{"compound": "gaseous Ru(Me-amd)I(CO)2", "system": "Me-amd: N,N'-dimethylacetamidinate", "method": "ωB97X-V", "μ [D]": 7.02}
{"compound": "Ge", "system": "As–C complex (AsGe–CGe), M_tot = 0 μ_B at q = +1, M_tot = 1 μ_B at q = 0", "method": "DD-r²SCAN", "remark": "a lower electronic state was found; the pair isn't bound at some charges; from an extrapolated curve; such values missed their lab check", "structural relaxation energy of the q = 0 state from the atomic positions of the q = +1 state [eV]": 0.42}
{"compound": "monoclinic CoGe", "system": "(011) surface orientation, in-plane transport direction orthogonal to [01-1], no grain boundaries, purely diffuse surface scattering", "method": "r²SCAN + a Boltzmann size-effect model", "remark": "not checked against measurements; its bulk resistivity comes from a calculation that missed its lab check", "resistivity of a 5 nm wide square wire at 295 K [uOhm cm]": 144, "resistivity of a 10 nm wide square wire at 295 K [uOhm cm]": 95.8, "resistivity of a 20 nm wide square wire at 295 K [uOhm cm]": 71.8}
{"compound": "Q³ α-cristobalite SiO2(101) surface (4.9 SiOH nm⁻²)", "system": "band of the bend of OH bonded to Si (the 2nd highest in wavenumber of 3 such; one mode per cell) at the reacting site after the step O-H* + Mo(NtBu)2(NMe2)2 → O-Mo(NtBu)2(NMe2)* + HNMe2, cell area 1.6 nm²", "method": "DFT-PBEsol", "remark": "not checked against measurements; the product may have lower forms; rough, from few k-points", "in-plane IR intensity per cell (x + y) [km/mol]": 56}
{"compound": "reaction 7/3 Al(C2H5)3(g) + RuCl4(g) → RuAl(s) + 4/3 AlCl3(g) + 7 C2H4(g) + 7/2 H2(g)", "method": "r²SCAN+rVV10//rev-vdW-DF2", "remark": "this method missed its lab check, putting depositions too far uphill", "reaction energy from total electronic energies [eV]": -0.50, "reaction free energy ΔG(T = 200 °C, pi = 1 bar for each gas) [eV]": -6.59, "reaction free energy ΔG(T = 300 °C, pi = 1 bar for each gas) [eV]": -7.66, "reaction free energy ΔG(T = 400 °C, pi = 1 bar for each gas) [eV]": -8.71}
{"compound": "reaction Ni(dmap)2* → Ni(CH3N(CH3)CH2C(CH3)O)(dmap)* + H* on Ni/Si-terminated NiSi(111)", "system": "dmap: 1-dimethylamino-2-propoxide", "method": "rev-vdW-DF2", "carbon-hydrogen distance in the activated complex (bond being broken) [Å]": 1.62, "abs(ν_imag) at the TS, rigid slab [cm^-1]": 766, "net adsorbate charge at the transition state from Bader analysis [e]": -1.91}
{"compound": "(2×1)-reconstructed Si(100) surface with each dimer atom capped by a single H", "system": "band of the antisymmetric deformation of CH3 bonded to C (2 modes per cell) at the reacting site after the step Si-H* + Ru(EtCp)(dmpd) → Si-Ru(EtCp)* + Hdmpd (dmpd = 2,4-dimethylpentadienyl), cell area 1.2 nm²", "method": "r²SCAN+rVV10", "remark": "the product may have lower forms", "proportion of the band due to the named motion [%]": 77}
{"compound": "CH3* on Al/Sc-terminated Al3Sc(111) precovered with 8.6 Cl*/nm²", "system": "surface cell area 1.16 nm²", "method": "rev-vdW-DF2", "remark": "this method missed its lab check on clean surfaces", "adsorption energy, with more negative values meaning stronger binding [eV]": -1.95, "adsorption energy difference from the bare surface (positive if weaker) [eV]": 0.22}
{"compound": "the reaction H2O* → OH* + H* on Rh(211) precovered with 2.8 CH2CHCH2 per nm²", "system": "1.07 nm² cell", "method": "rev-vdW-DF2", "oxygen-hydrogen distance in the activated complex (bond being broken) [Å]": 1.58, "abs(ν_imag) at the TS, rigid slab [cm^-1]": 459, "net adsorbate charge at the transition state from Bader analysis [e]": -0.31, "ZPVE correction to the forward barrier height [eV]": -0.18}
{"compound": "amorphous Al2O3 on amorphous In3GaZn2O8", "system": "O atom (bonded to 3 Al at 1.73 to 2.06 Å; 4.7 Å from the defect's centre; 4.2 Å into the amorphous Al2O3 from the other interface) at an O vacancy (charge 0; 3.3 Å into the amorphous Al2O3 from the interface) in a stack", "method": "DFT-HSE06", "remark": "one small model of the interface", "IAO partial charge on O in the ground state [e]": -0.92}
{"compound": "interstitial H in amorphous In-Sn-Zn oxide (In:Sn:Zn = 3:1:2)", "system": "145-atom sample no. 2", "method": "DFT-r2SCAN", "remark": "a learned potential made the glass; not checked against measurements; the RPA puts such levels lower in energy", "level depth EC − ε(+1/-1) with each charge at its own most stable site (charge -1 limited to the hydride form) [eV]": -1.30, "(+1/-1) charge transition level below the conduction band minimum, between the most stable site of each charge state [eV]": -0.91}
{"compound": "interstitial hydrogen near the interface between amorphous La2O3 and the underlying amorphous SiO2", "system": "on the a-SiO2 side, 2.4 Å from interface 1, bonds: 1 O at charge +1, 1 Si at charge -1", "method": "TASK", "remark": "one site in one model; includes a wider rearrangement of the stack; not converged with the cell's size; the same calculation in HSE06 missed its lab check", "thermodynamic transition level ε(+1/-1) relative to the valence band maximum of amorphous La2O3 [eV]": 2.39}
{"compound": "C_Te–V_Te complex with both defects in the same Te plane of free-standing monolayer 2H-MoTe2", "method": "DFT-HSE06", "remark": "may be a broken-symmetry spin state; such sites, shapes and spins missed their lab check", "total magnetic moment (spin only) in charge state -1 [Bohr magnetons]": 1, "total magnetic moment (spin only) in charge state -2 [Bohr magnetons]": 0.0}
{"compound": "a-InGaO (In:Ga = 1:5)", "system": "O atom (bonded to 1 In and 2 Ga; 2.41 Å from the defect) at interstitial H (charge -1; as H on metal; nearest metals Ga at 1.5 Å, Ga at 2.2 Å, Ga at 2.6 Å, Ga at 3.2 Å and Ga at 3.3 Å)", "method": "LAK on r²SCAN geometries", "remark": "such values missed their lab check; a learned potential made the glass; usually not the lowest form at this charge; the sign means little, as η is near 1", "C_Q (e²qQ/h) of ¹⁷O [MHz]": 5.46}
{"compound": "rutile GeO2 (P42/mnm) with H on 3.12% of the O sites (2.2×10²¹ cm⁻³)", "system": "periodic array of neutral dopants, at the undoped r2SCAN lattice, no spin-orbit coupling", "method": "DFT-r2SCAN", "remark": "not checked against measurements; its carriers are neither clearly free nor bound", "VBM shift upon doping, with host-core alignment [eV]": -0.099, "remaining spectral weight at the top of the valence band [%]": 94, "atom-projected weight of H at the valence band edge EV [%]": 0.0, "energy shift of the bottom of the conduction band on doping, with the cores of the host atoms lined up [eV]": 0.346, "conduction-band-edge spectral weight after doping [%]": 92, "fraction of the conduction band edge state on hydrogen [%]": 2.3}
{"compound": "amorphous Ga-Zn oxide (Ga:Zn = 5:1)", "system": "O atom (bonded to 3 Ga; 3.33 Å from the defect) at interstitial H (charge +1; as a hydroxyl; nearest metals Ga at 2.4 Å, Zn at 2.5 Å, Zn at 2.5 Å, Ga at 2.6 Å and Ga at 2.8 Å)", "method": "DFT-r2SCAN", "remark": "such values missed their lab check; a learned potential made the glass", "C_Q (e²qQ/h) of ¹⁷O [MHz]": 6.18, "asymmetry parameter of the nuclear quadrupole interaction": 0.51}
{"compound": "zircon-type ZrSiO4", "system": "Al–P complex (AlSi–PSi), charge +1, spin 1/2, about Cs symmetry, nucleus: Zr with 8 O at 2.12 to 2.34 Å, 2.34 Å from the atom with the most spin", "method": "PBEsol on HSE06 geometries", "remark": "the isotropic part is numerically unsure by about 3 MHz; the isotropic part lacks core polarization", "⁹¹Zr isotropic hyperfine coupling constant [MHz]": 4.57}
{"compound": "clean Ru(0001)", "system": "band of the Ru-F stretch of F bonded to Ru and W (mixed with the Ru-W stretch of W bonded to four F and three Ru; one mode per cell) at the reacting site before the step WF4* → WF3* + F* (earlier: WF6 dissociates at its bond to F, then the fragment gives F to the face), cell area 1.0 nm²", "method": "DFT-PBEsol", "remark": "such values missed their lab check in r2SCAN+rVV10", "harmonic frequency [cm^-1]": 304}
{"compound": "hexagonal Ti3SiC2", "space_group": "P6_3/mmc", "system": "Rh atom occupying a Si lattice site (RhSi)", "method": "DFT-r2SCAN", "remark": "not checked against measurements", "Rh impurity formation energy, referenced to bulk Rh and bulk Si [eV]": 0.14}
{"compound": "AlN", "system": "Be–Mg complex (BeAl–MgAl), charge -1, spin 1/2, about Cs symmetry, nucleus: Be with 4 N at 1.79 to 1.85 Å, part of the defect, 1.83 Å from the atom with the most spin", "method": "r²SCAN on HSE06 geometries", "isotropic ⁹Be HFCC a_iso [MHz]": 4.81, "⁹Be dipolar HFC constant A_dip (A∥ = A_iso + 2A_dip) [MHz]": -0.74, "CQ(⁹Be) [MHz]": 0.43, "integrated spin magnetization in the atom's Voronoi volume [electrons]": -0.005}
{"compound": "clean Pd(111)", "system": "ordered monolayer of the phosphonic acid C12H27O3P (R-PO(OH)2 → RPO3H* + ½ H2, R = dodecyl), 1-molecule cell, 5.09 molecules/nm²", "method": "rev-vdW-DF2", "remark": "r2SCAN+rVV10's magnetism here may be an artefact", "gauche defect count of the molecular tails [per cell]": 0, "mean count of surface attachment bonds [per molecule]": 2, "mean molecule–substrate oxygen–palladium bond distance [Å]": 2.13}
{"compound": "amorphous-phase Hf2Si2O5N2", "system": "reaction Si-N + H2 → Si-H + H-N of one molecule with one Si-N bond, for one typical Si–N bond of length 1.69 Å, Si bound to 2 O and 2 N, departing N bound to 3 Si, Si–N–Si angles of 120° and 151° to this bond", "method": "r²SCAN+rVV10", "remark": "a learned potential made the glass; other bonds change too; the attacked bond doesn't fully break", "ZPE correction to the TS energy (relative to the gas-phase molecule and the empty glass) [eV]": 0.14, "ZPVE contribution to the reaction energy ΔEr (w.r.t. the gas-phase reactant and guest-free glass) [eV]": 0.31}
{"compound": "interface model of orthorhombic Hf0.5Zr0.5O2(100) on a-SiO2", "system": "Si atom (bonded to 4 O at 1.58 to 1.64 Å; 3.9 Å from the defect's centre; 0.5 Å into the amorphous SiO2 from the interface) at interstitial H (charge +1; 1.0 Å into the amorphous SiO2 from the interface) in a stack", "method": "HSE06 ΔSCF", "remark": "atoms' shifts narrowly missed their lab check; one small model of the interface; the alloy is an ordered stand-in; the frozen core made Si's shifts 12% too large in test molecules", "core-level shift (CLS) of Si 2p from its mean binding energy inside the pristine (defect-free) amorphous SiO2 [eV]": -0.51}
{"compound": "In-Ga-Zn oxide (amorphous, 1:1:4 metal atomic ratio)", "system": "Ga atom (bonded to 5 O and 1 H; to 5 O without the defect; 1.85 Å from the defect) at interstitial H (charge -1; as H on metal; nearest metals Zn at 1.8 Å, Ga at 1.8 Å, Zn at 2.2 Å, Zn at 2.5 Å and Zn at 2.7 Å)", "method": "DFT-r2SCAN", "remark": "not checked against measurements; a learned potential made the glass; usually not the lowest form at this charge; without the cell's charged background, about 0.2 eV higher per unit of positive charge; with the core hole its sign may differ", "Ga 1s BE shift (initial state only) vs. mean Ga BE of the defect-free film [eV]": 0.16, "defect-induced initial-state shift in the Ga 1s binding energy of the same atom [eV]": -0.01}
{"compound": "a-GaZnO (Ga:Zn = 2:1)", "system": "O atom (bonded to 1 Ga and 2 Zn at 1.81 to 2.04 Å), defect-free, melt-quenched sample 7", "method": "LAK on r²SCAN geometries", "remark": "such values missed their lab check; a learned potential made the glass; the sign means little, as η is near 1", "C_Q (e²qQ/h) of ¹⁷O [MHz]": 3.19}
{"compound": "gas-phase ion-pair formation e⁻ + SbCl3(NHMe2) → SbCl2(NHMe2)⁺ + Cl⁻ + e⁻", "method": "B2GP-PLYP-D3(BJ)//ωB97X-D3(BJ)", "remark": "not checked against measurements", "reaction threshold energy from thermochemistry at 0 K [eV]": 5.99}
{"compound": "reconstructed amorphous Al2O3 with OH, plus 3.6 HF per nm²", "system": "recoil ejection of AlF from the surface, kick along the outward normal to the entire AlF group with the ligands it shares with neighbours, 5 Al–O and 1 F–Al surface bonds, Al 3.63 Å beneath the top atom, cell area 1.11 nm², 0 K", "method": "RPBE on r²SCAN geometries", "remark": "not checked against measurements; a learned potential made the glass", "unrelaxed removal energy of neutral AlF (all atoms fixed) [eV]": 11.60}
{"compound": "a-GaZnO (Ga:Zn = 1:2)", "system": "Ga atom (with a share of the trapped electrons; neighbours O at 1.83, 1.89 and 1.96 Å; nearest metal Zn at 2.55 Å; 1.4 Å from the defect) at an O vacancy (charge 0; the missing O was bonded to 1 Ga and 3 Zn; nearest metals Ga at 1.4 Å, Zn at 1.6 Å, Zn at 2.2 Å, Zn at 2.3 Å and Zn at 3.2 Å)", "method": "HSE06 on r²SCAN geometries", "remark": "such values missed their lab check; a learned potential made the glass", "⁷¹Ga C_Q [MHz]": 23.9, "asymmetry parameter of the nuclear quadrupole interaction": 0.80}
{"compound": "ordered Hf0.5Zr0.5O2", "space_group": "Pc", "system": "Sr–vacancy complex (SrHf–VO), polar orthorhombic phase, Hf and Zr in alternate (001) planes, charge -1, spin 1/2, on the O site with 2 Hf and 1 Zr at a mean 2.11 Å, about C1 symmetry, nucleus: Zr with 6 O at 2.03 to 2.24 Å, with the most spin", "method": "DFT-HSE06", "quadrupolar coupling constant of ⁹¹Zr [MHz]": -51.7, "nuclear quadrupole coupling asymmetry η": 0.18, "integrated spin magnetization in the atom's Voronoi volume [electrons]": 0.325, "atomic s spin population ρs (PAW sphere) [electrons]": 0.033, "p contribution to the site's PAW-sphere spin magnetisation [electrons]": 0.007, "Nd↑ − Nd↓ in the atom's PAW sphere [electrons]": 0.141}
{"compound": "Si-Si bond-breaking attack of OH⁻(aq) on the Si(SiH3)(OH)2-SiH3 cluster model of silicon", "system": "cluster-continuum, 1 added explicit waters, etchant at 1 M, addition–elimination via an adduct", "method": "ωB97M-V/SMD//B3LYP-D4", "remark": "this method missed its lab check; with so few waters the separated reactants lie too high, so the etchant seems too reactive", "electronic energy of the reactant complex relative to the isolated reactants [kJ/mol]": -85.5, "relative electronic energy of TS1 (Si–O formation and 2 H transfers, separated reactants taken as zero) [kJ/mol]": -38.0, "ΔE_elec of the first intermediate (adduct) vs. separated reactants [kJ/mol]": -76.8, "ΔEel(TS2, Si–Si cleavage) vs. separated reactants [kJ/mol]": -71.4, "E_elec rel. to isolated reactants (2nd intermediate, bond broken, new group on centre) [kJ/mol]": -101.1, "electronic energy of the third transition state (hydrogen transfer) with respect to the separated reactants [kJ/mol]": -79.0}
{"compound": "the second transition state in the aqueous cleavage of the Si-O bond of Si(OSiH3)2F-OSiH3 (a cluster model of SiO2) by NH2OH (by its O)", "system": "3 further explicit waters, etchant at 1 mol/L, associative path; at this point: H transfer", "method": "B3LYP-D4/C-PCM", "Si-O bond distance (bond to the leaving group) [Å]": 1.846, "absolute value of the imaginary frequency [cm^-1]": 503}
{"compound": "clean Mo(110)", "system": "band of the symmetric Mo-N stretch of N bonded to two C and two Mo (mixed with the motion of the slab's own bonds; one mode per cell) at the reacting site after the step SiMe3(NMe2) → SiMe3* + NMe2*, cell area 1.1 nm²", "method": "r²SCAN+rVV10", "remark": "not checked against measurements; the product may have lower forms", "infrared intensity I⊥ (per cell, field perpendicular to the surface plane) [km/mol]": 0.9}